Simulation summary

r2SCAN with HSE06 band edges run on HfZrO4 in P-1, interstitial Mn, an ordered alloy, in the growth that favours it most, with chemical potentials relative to the elements of 0 eV for Mn (remark: a lower state may be missing; not checked against measurements) finished: formation energy with the Fermi level at midgap = 0.67 eV
HSE run on wurtzite CdSe, Bi substitutional on Cd (Bi_Cd), each chemical potential set to the energy per atom of the pure element (remark: not checked against measurements) finished: formation energy with the Fermi level at midgap = 1.31 eV, most stable charge state with the Fermi level at midgap = 1 e, ΔEf(q = +1) with the Fermi energy at the VBM = 0.52 eV
rev-vdW-DF2 with HSE06 band edges run on BiSbTe3 in P2/m, substitutional iridium on the bismuth site, atomically ordered alloy, each species in equilibrium with its pure elemental phase (remark: an unsure finite-size correction; not checked against measurements) finished: formation energy with the Fermi level at midgap = 0.81 eV, most stable charge state with the Fermi level at midgap = 0.00 e
HSE run on Al8SbAs7 in F-43m, I on Sb's site, an ordered alloy, with the pure elements as reservoirs (remark: not checked against measurements) finished: formation energy with the Fermi level at midgap = 0.94 eV, most stable charge state with the Fermi level at midgap = 2 e, ΔEf(q = +2) with the Fermi energy at the VBM = -0.72 eV, ΔEf(q = 0) with the Fermi energy at the VBM = 2.01 eV